Computed values

Q: What does r²SCAN on rescaled PBEsol geometries give for decohesion at a (100) layer of aluminum atoms substituting for iron in cubic iron in Im3̄m (aluminum sheet concentration 3.22/nm², equivalent to 1 in every 4 primitive planar cells, neutral supercell, split at an interlayer distance of 1.39 Å) (remark: the same calculation in PBEsol missed its lab check)?
A: The E_seg per Al atom (bulk → relaxed cleavage surface, negative values weaken cohesion) is -0.40 eV and the relative change in relaxed cleavage energy compared with the pristine crystal is -4.1 %.